Computed values

formula	space group	system	functional	remark	result
hexagonal Ca3SbBO3	P6_3/mmc	Tm_Ca, 2b lattice site, (x, y, z) = (0, 0, 0.25), growth limit where this defect forms most easily	r²SCAN with HSE06 band edges	further charges may be stable	formation energy with Fermi level at valence band top (charge +1) -0.55 eV; formation energy with Fermi level at valence band top (charge 0) 1.98 eV; formation energy with Fermi level at valence band top (charge -1) 5.44 eV
tetragonal CsNaTe	P4/nmm	Cs_i, optimal growth conditions for forming the defect	r²SCAN+rVV10 with HSE06 band edges	-	formation energy with Fermi level at valence band top (charge +1) -1.11 eV; formation energy with Fermi level at valence band top (charge 0) 1.73 eV
TeSe5	C2	Br on Se's site, site 4c at 0.11 0.61 0.34, in the growth that favours it most	r²SCAN+rVV10 with HSE06 band edges	-	formation energy with Fermi level at valence band top (charge +1) 0.94 eV; formation energy with Fermi level at valence band top (charge 0) 1.66 eV; formation energy with Fermi level at valence band top (charge -1) 2.50 eV
3R-tungsten disulfide	R3m	Nb_W, optimal growth conditions for forming the defect	r²SCAN+rVV10 with HSE06 band edges	-	formation energy with Fermi level at valence band top (charge 0) 0.12 eV; formation energy with Fermi level at valence band top (charge -1) 0.21 eV
Mg3CdTe4	P-4m2	Li on Mg's site, site 2f at 0.5 0.5 0.25, in the growth that favours it most	r²SCAN+rVV10 with HSE06 band edges	further charges may be stable	formation energy with Fermi level at valence band top (charge +1) 1.11 eV; formation energy with Fermi level at valence band top (charge 0) 1.00 eV; formation energy with Fermi level at valence band top (charge -1) 1.56 eV
Te2O3F2	P-1	Sb on Te's site, site 2i at 0.36 0.03 0.76, in the growth that favours it most	r²SCAN+rVV10 with HSE06 band edges	further charges may be stable	formation energy with Fermi level at valence band top (charge +1) -0.48 eV; formation energy with Fermi level at valence band top (charge -1) 2.79 eV
Zn2Sn2As3N	C2	Sn on Zn's site, in equilibrium with the phases into which the crystal would decompose	r²SCAN with HSE06 band edges	further charges may be stable	formation energy with Fermi level at valence band top (charge +2) 0.19 eV; formation energy with Fermi level at valence band top (charge +1) 0.46 eV; formation energy with Fermi level at valence band top (charge 0) 0.73 eV
MgCN2	R-3m	Sc on Mg's site, in the growth that favours it most	r²SCAN with HSE06 band edges	further charges may be stable	formation energy with Fermi level at valence band top (charge +1) -1.02 eV; formation energy with Fermi level at valence band top (charge 0) 2.78 eV; formation energy with Fermi level at valence band top (charge -1) 6.47 eV; formation energy with Fermi level at valence band top (charge -2) 11.25 eV; formation energy with Fermi level at valence band top (charge -3) 16.41 eV
monoclinic PtP2S6	C2	Va_S, 4c site at fractional coordinates (0.24, 0.84, 0.24), growth optimized for forming this defect	r²SCAN+rVV10 with HSE06 band edges	further charges may be stable	formation energy with Fermi level at valence band top (charge +2) 1.65 eV; formation energy with Fermi level at valence band top (charge 0) 1.41 eV; formation energy with Fermi level at valence band top (charge -1) 2.61 eV; formation energy with Fermi level at valence band top (charge -2) 4.84 eV
scheelite-type yttrium orthovanadate	-	Va_V, optimal growth conditions for forming the defect	r²SCAN with HSE06 band edges	further charges may be stable	formation energy with Fermi level at valence band top (charge -3) 14.15 eV; formation energy with Fermi level at valence band top (charge -4) 17.56 eV; formation energy with Fermi level at valence band top (charge -5) 20.44 eV
rhombohedral InAlSb2	R3m	H_i, optimal growth conditions for forming the defect	r²SCAN+rVV10 with HSE06 band edges	-	formation energy with Fermi level at valence band top (charge +1) 1.56 eV; formation energy with Fermi level at valence band top (charge -1) 2.19 eV